We ran r2SCAN molecular dynamics on the recoil ejection of H from the surface of H/Mo(110) at a coverage of 3.6 atoms/nm² (H recoil perpendicular to and away from the surface, outermost site, 3 H–Mo surface bonds, cell area 0.84 nm², 0 K) (remark: not checked against measurements) and found that its outward E_kin of H after escape (estimate for 3.306 eV recoil) is 0.08 eV and its outward E_kin of H after escape (estimate for 4.779 eV recoil) is 1.57 eV. We ran r2SCAN molecular dynamics on the recoil ejection of H from the surface of hydrogen-modified silicon (100) (starting surface: clean, p(2×2) asymmetric dimers, amount added: 8.5 atoms/nm²) (PKA: outermost H with 1 H–Si bond to the surface, direction: outward normal, cell: 1.18 nm², temperature: 0 K) (remark: not checked against measurements) and found that its outward E_kin of H after escape (estimate for 3.702 eV recoil) is 0.09 eV and its outward E_kin of H after escape (estimate for 5.207 eV recoil) is 1.65 eV.